Computed values

DFT-r2SCAN run on UNiSn2 [P4/nmm] (remark: not the ground state) finished: density of states N(E) averaged over approximately EF ± 0.2 eV = 0.810 states/eV per atom, degree of spin polarisation around EF = 30.40 %, largest local magnetic moment (spin contribution) = 2.408 μB
SCAN run on Cd3ZnTe4 [P-43m] finished: hole eff. mass (directional harmonic avg.) = 0.194 m0
MS-B86bl run on Ag2ScAlO4 [R-3m] finished: electron effective mass m* = 0.52 m0
DFT-PBEsol run on ZrSiC2 [P6_3mc] finished: formation energy per atom = 0.0 eV atom⁻¹
rev-vdW-DF2 run on WMo2S2Te4 [P3m1], +2% uniaxial strain along [11-20] finished: atomic volume = 24 A^3/atom
DFT-PBEsol run on HfAu4Zn [C2/m] finished: incompressibility = 158 GPa
EV93 run on Fe2Pt [Fd-3m], collinear uudd ordering finished: net magnetic moment μ = 0.0 μ_B/atom
DFT-PBEsol run on AmO2 [Fm-3m], +2.25% biaxial strain in the (001) plane, other dimensions held finished: largest local magnetic moment (spin contribution) = 4.814 μB, E_strained − E_unstrained = 18.11 meV per atom, mean in-plane normal stress in the tension-positive convention = 9.653 GPa
DFT-PBEsol run on MgCl2 [Fm-3m] (remark: doubtful: the cell is unstable against strain in DFT) finished: elastic constant C11 = 145.1 GPa, elastic constant C12 = 8.17 GPa, elastic constant C44 = -13.57 GPa
DFT-r2SCAN run on Cs2SnBrCl3I2 [Cm] finished: atomic volume = 38 A^3/atom
SevenNet-0 (machine-learned potential) run on HfZrNi2Ge2 [Pmn21] finished: atomic volume = 16 A^3/atom
DFT-PBEsol run on CoIn3 [P4_2/mnm], ε = +2.25% along [110], all other strain components zero (remark: doubtful: the average over energy may be far from the value at the Fermi level itself, and can even change the other way) finished: density of states N(E) averaged over approximately EF ± 0.4 eV = 0.454 states/eV per atom